Al4SSeTe2 (P3m1) (-1.5% biaxial strain in the (0001) plane) was studied in CHGNet 0.3.0+D3(BJ) (machine-learned potential) (remark: without LO-TO splitting), where its highest optical phonon frequency at Γ equals 416 cm^-1.
Within PBE+D3(BJ), Mo2SSe2Te (P3m1) (+0.8% biaxial strain in the (0001) plane) (remark: without LO-TO splitting) is found to have a highest optical phonon frequency at Γ of 420 cm^-1.